Task: estimate the r2SCAN result for NbS2Br2 in C2/m.
Answer: electron DOS mass 1.52 m_0, effective electron mass m_n* in the direction of lowest mass 0.84 m_0, electron effective mass in the heaviest direction 3.60 m_0, energy separation to the next conduction band at the CBM 0.65 eV, DOS effective mass m_d* for holes 4.73 m_0 and hole effective mass in the lightest direction 1.32 m_0

Q: What does r2SCAN give for CsAuO2 in Cmcm?
A: The electron DOS mass is 6.15 m_0, the effective electron mass m_n* in the direction of lowest mass is 0.81 m_0, the electron effective mass in the heaviest direction is 28.98 m_0, the energy separation to the next conduction band at the CBM is 0.15 eV, the DOS effective mass m_d* for holes is 5.91 m_0 and the hole effective mass in the lightest direction is 0.92 m_0.

Q: What does r2SCAN give for LuAgSe2 (lutetium silver selenide) in P-421m?
A: The electron DOS mass is 0.55 m_0, the effective electron mass m_n* in the direction of lowest mass is 0.45 m_0, the electron effective mass in the heaviest direction is 0.53 m_0, the energy separation to the next conduction band at the CBM is 0.20 eV, the DOS effective mass m_d* for holes is 0.55 m_0 and the hole effective mass in the lightest direction is 0.55 m_0.

Task: estimate the r2SCAN+rVV10 result for GePS in C2.
Answer: electron DOS mass 1.46 m_0, effective electron mass m_n* in the direction of lowest mass 0.67 m_0, electron effective mass in the heaviest direction 1.45 m_0, energy separation to the next conduction band at the CBM 0.87 eV, DOS effective mass m_d* for holes 4.48 m_0 and hole effective mass in the lightest direction 1.00 m_0